First-principles data

Mg3ZnS2Se2 (Fmm2) | LAK (remark: doubtful: it includes the strain energy of another functional's geometry) | energy of mixing from Zn2SSe and Mg2SSe in the P-4m2 structure 6.383 meV/atom